crystal  space group  case  functional  result
Hf<sub>2</sub>Co<sub>6</sub>B  -  (111)-cut slab, about 9 Å thick (on the ordered crystal's own axes)  vdW-DF-cx  density of electronic states g(E) within roughly 0.2 eV on either side of the Fermi level 1.051 states/eV per atom; spin polarisation near the Fermi level -44.97 %; maximum local spin moment 0.659 μB
C14 TiZn<sub>2</sub>(10-10) surface  -  8.6 Å film  DFT-r2SCAN  density of electronic states g(E) within roughly 0.2 eV on either side of the Fermi level 0.426 states/eV per atom; spin polarisation near the Fermi level 17.45 %; maximum local spin moment 1.190 μB
tetragonal Sc<sub>2</sub>RuIn(110) surface  P4/mmm  4.6 Å film  DFT-PBEsol  density of electronic states g(E) within roughly 0.2 eV on either side of the Fermi level 0.701 states/eV per atom
tetragonal LaIr<sub>4</sub>Ge<sub>6</sub>(001) surface  I-42m  8.9 Å film  r²SCAN+SOC  density of electronic states g(E) within roughly 0.2 eV on either side of the Fermi level 0.408 states/eV per atom